First-principles data

formula  symmetry  case  method  remark  result
AgTaWO6  R3  -  DFT-HSE06  -  calculated lowest direct bandgap 3.01 eV
(110)-oriented orthorhombic Ag2GeTe2Se surface  Cmc21  -  r2SCAN+rVV10  -  surface energy per unit area 0.32 J/m^2
hexagonal intermetallic Tm6CoBi2  P-62m  -  DFT-PBEsol  -  modulus of elasticity in shear 36 GPa; E 92 GPa
Zr3In2N  P4132  -  DFT-r2SCAN  the magnetic order is undecided  magnetic moment 0.07 Bohr magnetons per atom
tetragonal lead zirconium oxide (PbZrO4)  I41/a  -  DFT-r2SCAN  -  calculated density 8.24 g cm⁻³; energy relative to the most stable decomposition products 47 meV atom⁻¹; cohesion energy 5.62 eV atom⁻¹
tetragonal magnesium zinc telluride (MgZn3Te4)  I-42m  -  a fit to the RPA's screening (on r2SCAN's bands)  -  inverse screening length 1.15 Å⁻¹
cubic magnesium molybdenum oxide (MgMo2O4)  Fd-3m  bands: r2scan  DFT-r2SCAN  -  frontier d-electron bandwidth W 3.20 eV; magnitude of the largest tight-binding hopping matrix element of the frontier d bands 0.516 eV; spread of the on-site energies of the frontier d orbitals 0.18 eV
hexagonal scandium tin nitride (Sc4SnN3)  P63/mmc  -  DFT-r2SCAN  -  ΔEf -1.81 eV atom⁻¹
orthorhombic intermetallic Fe5Al6  Immm  treated as non-magnetic  DFT-r2SCAN  -  volume 12.4 Å3/atom
(110)-oriented tetragonal intermetallic UNi8 surface  I4/mmm  treated as non-magnetic  DFT-r2SCAN  -  work function Φ 4.78 eV
orthorhombic hafnium gallium oxide (Hf3GaO)  Cmcm  (130) slab  DFT-r2SCAN  -  surface energy per unit area 1.60 J/m^2
Mg2InSbO6  R3  -  DFT-r2SCAN  -  volume 11.2 Å3/atom
Hg2CdTeSe2  I-4m2  -  r2SCAN+rVV10  -  ΔEf -0.36 eV atom⁻¹
delafossite CuRhO2  R-3m  -  r2SCAN+U  -  calculated density 7.02 g cm⁻³; energy relative to the most stable decomposition products -50 meV atom⁻¹
Rb2Ta15O32  R-3  -  r2SCAN, from the Fermi surface  -  mean plasma energy ħω_p 0.39 eV
monoclinic hafnium tin oxide (HfSnO4)  P2/c  -  TASK  -  calculated TASK band gap indirectness (E_dir − Eg) 0.08 eV